Calculated properties

crystal  symmetry  system  theory  ionization potential [eV]
SnB4S7  Pmn21  (100) surface, ending in SnS over BS2, from the bulk band edges  r2SCAN  5.3